DFT results

Formula  Space group  Method  Remark  Result
α-MnSe  -  r2SCAN+rVV10  -  me* 1.20 m_0
Li₃AlF₆  R3̄  PBEsol  without LO-TO splitting  highest phonon wavenumber at q = 0 (without LO–TO splitting) 596 1/cm
ZrAuGa  P-6m2  r2SCAN  -  density 10.70 g/cc; energy relative to the most stable decomposition products -38 meV per atom; cohesive energy Ec 4.66 eV/atom; N(EF) 0.30 per eV per atom
SrIrPb3  I4mm  PBEsol  -  logarithmic average phonon frequency ω_log 5.3 meV; clean-limit London penetration depth 78 nm; clean-limit coherence length 3255 nm; electron–phonon coupling constant times mean square phonon energy 26 meV²